Simulation summary

Calculations on tetragonal ScRhCu₂ intermetallic (P4₂/mmc) with DFT (r2SCAN) yield an E_f of -0.39 eV/atom.
Calculations on tetragonal CuIn₂AsS₂ (I-4m2) with DFT (r2SCAN) yield an E_f of -0.52 eV/atom.
Calculations on triclinic CuAlSn₂ intermetallic (P-1) with DFT (r2SCAN) yield an E_f of -0.02 eV/atom.
With HSEsol, we obtain for Na4Li8Sn3Te12 (C2) an E_f of -0.75 eV/atom.